Simulation summary

compound  symmetry  method  EFG V_zz (Sr) [×10²¹ V/m²]  Sr quadrupolar asymmetry parameter η_Q  absolute value of eQV_zz/h at the strontium nucleus [MHz]  highest nuclear quadrupole resonance frequency of strontium [MHz]  EFG V_zz (Sc) [×10²¹ V/m²]  Sc quadrupolar asymmetry parameter η_Q
SrSc2Si3O10  P2_1/m  r²SCAN  7.36  0.86  54.3  8.49  3.56  0.75